* trigonal Y₂H₂FBr₃ (space group P3m1, #156): r2SCAN+D3(BJ) calculated minimum direct band gap 4.052 eV